Formula; Symmetry; Functional; Atomic volume [Å3/atom]
ordered Cd₀.₅Hg₀.₅Te; No. 160; SevenNet-l3i5 (machine-learned potential); 37
Cu₄GeSiO₈; No. 82; DFT-PBEsol; 11